Task: estimate the DFT-PBE result for tetragonal AlRu2Nb (space group P4/mmm).
Answer: lattice parameter a 3.114 Å, unit-cell parameter c 6.099 Å, density 9.040 g/cm3, average nearest-neighbor distance ⟨dNN⟩ 2.669 Å and minimum interatomic distance 2.659 Å

Task: estimate the DFT-PBE result for a gold substitutional on lithium (AuLi) (next to 5 As and 4 Fe) in orthorhombic Fe4Li4PAs3 (space group Amm2) (x_Au = 12.5%).
Answer: DOS within ~0.4 eV of EF 0.617 states/eV per atom

Q: What does DFT-PBE give for a zinc substitutional on manganese (ZnMn) in tetragonal MnS (space group I-4m2) (1 in every 16 substituted)?
A: The energy of substitution is -0.2 eV.

Task: estimate the DFT-PBEsol result for the (100) surface of Pd2SnGe (space group Pmn21) (5.4 Å film) (remark: doubtful: it includes the strain energy of another functional's geometry).
Answer: surface energy 1.3 J/m²

Q: What does DFT-PBEsol give for the (11-20) surface of NiHg2CdPb2 (space group R-3m) (4.6 Å film)?
A: The DOS within ~0.2 eV of EF is 0.527 states/eV per atom.

Q: What does PW91 give for monoclinic Cu3Ni2 (space group C2/m)?
A: The magnetic moment is 0.0 μB/atom.

Task: estimate the DFT-PBE result for a carbon substitutional on nitrogen (CN) in β-GaN (1 in every 16 substituted) (remark: doubtful).
Answer: net spin magnetization integrated over the cell 0.344 μ_B and maximum local spin moment 0.071 μ_B

Task: estimate the DFT-PBEsol result for a (111)-oriented film of NiSi2 (approximately 9 Å thick, with Cu on the outermost Si sites).
Answer: DOS within ~0.2 eV of EF 0.385 states/eV per atom

Q: What does PET-MAD-S 1.6+D3(BJ) (machine-learned potential) give for an atomically thin sheet of hexagonal SnSSe (space group P63mc) (1-layer)?
A: The cleavage energy Ecl is 0.3 J/m².

In experiments on TiNiO3 (R-3), the formation enthalpy is -1202.4 kJ/mol (298 K).
Task: estimate the DFT-r2SCAN result for ilmenite TiNiO3 (space group R-3) (remark: not the ground state; doubtful: it includes the strain energy of another functional's geometry).
Answer: formation energy -2.5 eV per atom

Q: What does DFT-PBE give for a neutral Li interstitial in TaSiC2 (space group R3m) (28-atom cell, from the pure elements)?
A: The formation energy E_f is 0.1 eV.

Task: estimate the DFT-PBE result for the orthorhombic SnGeO4 (100) surface (space group Cmmm) (6.5 Å slab).
Answer: ionization potential (IP) 8.4 eV